Calculated properties

We ran r2SCAN+rVV10 on charge-compensated Gd-doped tetragonal ZrO₂ (P42/nmc) with Gd on 6.25% of cation sites and vacancies on 1.56% of O sites (epitaxially strained to the (001) plane of the polar phase at -2% biaxial strain, in its own lowest-energy orientation, single Zr₃₀Gd₂O₆₃ SQS) and found that its effective number of nearest neighbors of Gd is 7.8, its mean interatomic distance from Gd to its bonded neighbors is 2.331 Å, its effective number of nearest neighbors of Zr is 6.9, its mean interatomic distance from Zr to its bonded neighbors is 2.151 Å, its effective number of nearest neighbors of O is 3.5 and its mean interatomic distance from O to its bonded neighbors is 2.160 Å.